## PdFe₂Te₄ (C2/m)
rMS-RPBEl results
remark: doubtful: it includes the strain energy of another functional's geometry
formation energy: -0.2 eV atom⁻¹

## Hf4MgN2Se (P-6m2)
GGA-PBEsol results
formation energy: -1.2 eV atom⁻¹